DFT results

Task: estimate the PBE+U result for Ca5Mn4O9 in Cm, monoclinic.
Answer: formation energy -2.71 eV per atom